Calculated properties

rutile GeO2:Si (P42/mnm) with Si_Ge on 6.25% of Ge sites, 2.2×10²¹ cm⁻³, neutral dopants in a periodic supercell, undoped r2SCAN lattice parameters, without SOC
functional: LAK on r²SCAN geometries
remark: not checked against measurements
shift of the valence band maximum on doping, referenced to the host atomic cores: 0.044 eV
retained spectral weight at the valence band maximum (VBM): 99 %
Si share of the VB edge: 0.0 %
doping-induced conduction band edge shift (aligned at the host cores): 0.038 eV
spectral weight P_Km(k) of the conduction band edge state: 99 %
Si-projected weight of the conduction-band edge: 1.8 %

Al(N(CH3)2)(CH3)2 adsorbed on Al-terminated D023-ZrAl3(110)
functional: detailed balance with unit sticking on rev-vdW-DF2
remark: this method missed its lab check on binding energies; some starts fell apart, so it may be short-lived
common logarithm of the desorption rate coefficient k_des in s⁻¹ at 200 °C: -0.8
common logarithm of the desorption rate coefficient k_des in s⁻¹ at 300 °C: 2.7
common logarithm of the desorption rate coefficient k_des in s⁻¹ at 400 °C: 5.2